{"formula": "monoclinic C5 O1 Ti6", "sg": "#12", "case": "(010) slab, 13.6 Å thin film", "xc": "LDA", "density of states within about 0.2 eV of the Fermi level [states/eV per atom]": 0.392}
{"formula": "tetragonal La4 Se5 Y1", "sg": "#139", "case": "(110) slab, 6.0 Å thin film", "xc": "r2SCAN+rVV10", "density of states within about 0.2 eV of the Fermi level [states/eV per atom]": 0.397}
{"formula": "Cu2SiSe4", "sg": "I-42m", "case": "(101) surface, 9.5 Å film", "xc": "r2SCAN+SOC", "density of states within about 0.2 eV of the Fermi level [states/eV per atom]": 0.724}
{"formula": "tetragonal Ru5 Ta1 Ti4", "sg": "#123", "case": "(110) slab, 6.5 Å thin film", "xc": "HSE06", "remark": "doubtful", "density of states within about 0.2 eV of the Fermi level [states/eV per atom]": 0.507}
{"formula": "monoclinic Cr3 V4", "sg": "#8", "xc": "r2SCAN+rVV10", "density of states within about 0.2 eV of the Fermi level [states/eV per atom]": 0.972}
{"formula": "monoclinic Ge3 Te4", "sg": "#12", "case": "(110) slab, 11.4 Å thin film", "xc": "PBEsol", "density of states within about 0.2 eV of the Fermi level [states/eV per atom]": 0.351}
{"formula": "monoclinic Ag4 Zn1", "sg": "#12", "case": "(001) slab, 9.0 Å thin film", "xc": "r2SCAN+SOC", "remark": "doubtful", "density of states within about 0.2 eV of the Fermi level [states/eV per atom]": 0.290}
{"formula": "Sc2Zn2Al", "sg": "P4/mbm", "xc": "PBEsol", "remark": "doubtful", "density of states within about 0.2 eV of the Fermi level [states/eV per atom]": 0.633}
{"formula": "rhombohedral Au1 Ba1 Pd2", "sg": "#166", "case": "(101̄0) slab, 6.7 Å thin film", "xc": "PBEsol", "density of states within about 0.2 eV of the Fermi level [states/eV per atom]": 0.419}
{"formula": "La2 Mg1 P2", "case": "(100)-oriented slab, film thickness ~12 Å, plane indexed on the ordered lattice", "xc": "HSE12s", "density of states within about 0.2 eV of the Fermi level [states/eV per atom]": 0.353}
{"formula": "hexagonal Cu1 Ge2 Mg3 Sc3", "sg": "#189", "case": "(101̄0) slab, 18.1 Å thin film", "xc": "PBEsol", "density of states within about 0.2 eV of the Fermi level [states/eV per atom]": 0.475}
{"formula": "tetragonal Sb1 Zn1 Zr4", "sg": "#124", "case": "(101) slab, 6.5 Å thin film", "xc": "SG4", "density of states within about 0.2 eV of the Fermi level [states/eV per atom]": 1.242}
{"formula": "monoclinic Ge2 Ir1 Pt1", "sg": "#11", "case": "(001) slab, 12.4 Å thin film", "xc": "r2SCAN", "density of states within about 0.2 eV of the Fermi level [states/eV per atom]": 0.359}
{"formula": "rhombohedral B1 Zr2", "sg": "#160", "xc": "vdW-DF3-opt1", "density of states within about 0.2 eV of the Fermi level [states/eV per atom]": 0.821}
{"formula": "tetragonal Ga2 Y1 Zn2", "sg": "#139", "case": "(100) slab, 10.1 Å thin film", "xc": "r2SCAN+D3(BJ)-ATM", "remark": "doubtful", "density of states within about 0.2 eV of the Fermi level [states/eV per atom]": 0.488}
{"formula": "SrRh2Sn2", "sg": "I4/mmm", "case": "(101) surface, 8.2 Å film", "xc": "LDA", "density of states within about 0.2 eV of the Fermi level [states/eV per atom]": 0.496}